First-principles data

Ni₂CuAl₃ [P4mm], [001] axis strained uniaxially by +1.6%; DFT (PBEsol); calculated band gap 0.0 eV